Simulation summary

Task: estimate the rVV10+SOC result for a vanadium atom occupying a Mo lattice site in α-MoO3 (25% V) (remark: doubtful: the moment doesn't fit the electron count, so bands are partly filled on this k-mesh).
Answer: total spin moment per cell 0.867 Bohr magnetons, highest spin moment of any atom 0.395 Bohr magnetons and highest atom-resolved orbital moment m_L in absolute value 0.001 Bohr magnetons

Task: estimate the SOGGA11 result for an In_Sr center in CsSrBi (P4/nmm) (1 in 8) (remark: doubtful).
Answer: total spin moment per cell 0.136 Bohr magnetons and highest spin moment of any atom 0.016 Bohr magnetons

Task: estimate the r2SCAN result for I substituting for Te in RbK2TeH (P4/mmm) (1 in 8) (remark: doubtful).
Answer: total spin moment per cell 0.250 Bohr magnetons and highest spin moment of any atom 0.013 Bohr magnetons

Task: estimate the HSE06 result for a Si_N center (next to 3 In and 3 Sc) in ScInN2 (C2/c) (1 in 16) (remark: doubtful).
Answer: total spin moment per cell 0.500 Bohr magnetons and highest spin moment of any atom 0.136 Bohr magnetons

Q: What does HSE03 give for Fe substituting for Mn in MnAg3Se4 (I-42m) (1 in 4)?
A: The total spin moment per cell is 9.394 Bohr magnetons and the highest spin moment of any atom is 3.895 Bohr magnetons.

Task: estimate the r2SCAN result for a V_F⁰ center (4-fold site) in KGeF3 (P21/m) (30-atom cell).
Answer: total spin moment per cell 0.999 Bohr magnetons and highest spin moment of any atom 0.276 Bohr magnetons

Q: What does HLE16 give for a Cs_K center in K2RuF2Cl4 (C2/m) (1 in 8)?
A: The total spin moment per cell is 8.001 Bohr magnetons and the highest spin moment of any atom is 1.735 Bohr magnetons.

Q: What does r2SCAN give for Ga substituting for Zr (4-fold site) in Zr3GeO8 (I-42m) (1 in 12)?
A: The total spin moment per cell is 0.999 Bohr magnetons and the highest spin moment of any atom is 0.093 Bohr magnetons.

Task: estimate the r²SCAN+D3(BJ) result for a V_Br⁰ center (next to 2 Ca and 1 Hg) in Ca2HgBr6 (C2/m) (27-atom cell) (remark: doubtful: the moment doesn't fit the electron count, so bands are partly filled on this k-mesh).
Answer: total spin moment per cell 0.501 Bohr magnetons and highest spin moment of any atom 0.179 Bohr magnetons

Task: estimate the r2SCAN result for a Cu_i⁰ center in LaNbO4 (P2/c) (24-atom cell) (remark: doubtful: the run may have ended in a false, metastable or unconverged electronic or spin state).
Answer: total spin moment per cell 0.052 Bohr magnetons and highest spin moment of any atom 0.019 Bohr magnetons

Task: estimate the HSEsol result for a V_La⁰ center (site 2 of 2) in La3TiAl2O9 (Cmmm) (30-atom cell).
Answer: total spin moment per cell 1 Bohr magnetons and highest spin moment of any atom 0.204 Bohr magnetons

Task: estimate the HISS result for a V_Co⁰ center (next to 8 Co and 4 Pd) in Co3Pd (P4/mmm) (32-atom cell) (remark: doubtful: the cells may be in different spin or electronic states, so their differences needn't come from the stated change).
Answer: total spin moment per cell 48.27 Bohr magnetons and highest spin moment of any atom 2.317 Bohr magnetons

Task: estimate the r2SCAN result for a S_Br center in a sheet of RhTeBr (1 in 12).
Answer: total spin moment per cell 1 Bohr magnetons and highest spin moment of any atom 0.292 Bohr magnetons

Task: estimate the r2SCAN result for a Pb_In center (site 3 of 3) in In3GaP2As2 (P-4m2) (1 in 12) (remark: doubtful).
Answer: total spin moment per cell 0.250 Bohr magnetons and highest spin moment of any atom 0.036 Bohr magnetons

Task: estimate the PBEsol result for In substituting for Cd in zinc-blende CdSe (F-43m) (1 in 16) (remark: doubtful).
Answer: total spin moment per cell 0.499 Bohr magnetons and highest spin moment of any atom 0.087 Bohr magnetons

Q: What does r²SCAN+rVV10 give for a S_Se center (next to 3 Cr and 1 Mn) in Mn2Cr3AlSe8 (R-3m) (1 in 16)?
A: The total spin moment per cell is 38 Bohr magnetons and the highest spin moment of any atom is 4.351 Bohr magnetons.

Task: estimate the optB88-vdW result for a S_N center (next to 2 Fe) in Ca2FeN2 (C2/m) (1 in 12) (remark: not the ground state).
Answer: total spin moment per cell 11.57 Bohr magnetons

Q: What does r2SCAN give for Ta substituting for Mn in tau-MnAl (P4/mmm) (1 in 16) (remark: doubtful)?
A: The total spin moment per cell is 40.92 Bohr magnetons.

Task: estimate the PBEsol+SOC result for a neutral S vacancy (site 1 of 3) in MgGd3AlS7 (P63) (24-atom cell) (remark: doubtful).
Answer: total spin moment per cell 41.72 Bohr magnetons, highest spin moment of any atom 6.731 Bohr magnetons and highest atom-resolved orbital moment m_L in absolute value 0.058 Bohr magnetons

Q: What does r2SCAN give for a neutral K vacancy in K2FeGeTe4 (I-42m) (32-atom cell)?
A: The total spin moment per cell is 17 Bohr magnetons and the highest spin moment of any atom is 3.578 Bohr magnetons.

Q: What does LDA give for a W_Mg center in Mg2C3 (C2/m) (1 in 16) (remark: doubtful: the moment doesn't fit the electron count, so bands are partly filled on this k-mesh)?
A: The total spin moment per cell is 0.891 Bohr magnetons and the highest spin moment of any atom is 0.598 Bohr magnetons.

Q: What does r2SCAN give for a Se_Ta center in B-Ta2O5 (1 in 12)?
A: The total spin moment per cell is 1 Bohr magnetons and the highest spin moment of any atom is 0.166 Bohr magnetons.

Q: What does r²SCAN+rVV10 give for Rh substituting for Sn in alpha-SnS (Pnma) (1 in 16)?
A: The total spin moment per cell is 1 Bohr magnetons and the highest spin moment of any atom is 0.512 Bohr magnetons.

Task: estimate the PBEsol result for Ag substituting for Cu in SrCu2B2O6 (I4/mcm) (1 in 8) (remark: not the ground state).
Answer: total spin moment per cell 6 Bohr magnetons and highest spin moment of any atom 0.605 Bohr magnetons

Task: estimate the r2SCAN result for a Pt_Ta center in pyrochlore Ca2Ta2O7 (1 in 8).
Answer: total spin moment per cell 1 Bohr magnetons and highest spin moment of any atom 0.184 Bohr magnetons

Task: estimate the r2SCAN result for a Li_i⁰ center in RbLiTeCl6 (P312) (27-atom cell).
Answer: total spin moment per cell 1 Bohr magnetons and highest spin moment of any atom 0.140 Bohr magnetons

Q: What does r2SCAN give for a vanadium atom occupying a Mo lattice site in La2MoO6 (I41/acd) (1 in 4)?
A: The total spin moment per cell is 1 Bohr magnetons and the highest spin moment of any atom is 0.095 Bohr magnetons.

Task: estimate the MS1 result for Sb substituting for Mg in MgAl2O4 (Cmcm) (1 in 10).
Answer: total spin moment per cell 0.999 Bohr magnetons and highest spin moment of any atom 0.375 Bohr magnetons

Task: estimate the PBEsol+U result for a Mn_Fe center in K3NaFe2O8 (P-3m1) (1 in 4).
Answer: total spin moment per cell 7 Bohr magnetons and highest spin moment of any atom 1.648 Bohr magnetons

Q: What does vdW-DF-cx give for a Bi_Mo center (site 1 of 2) in Mo2VSnS8 (P3m1) (1 in 6) (remark: doubtful)?
A: The total spin moment per cell is 2.329 Bohr magnetons.

Task: estimate the r2SCAN result for a Nb_Hf center in a sheet of HfSHBr (1 in 9).
Answer: total spin moment per cell 1 Bohr magnetons and highest spin moment of any atom 0.692 Bohr magnetons

Task: estimate the LDA+U result for V substituting for Cu in 3R β-CuCNS (R3m) (6.25% V).
Answer: total spin moment per cell 4.002 Bohr magnetons and highest spin moment of any atom 2.845 Bohr magnetons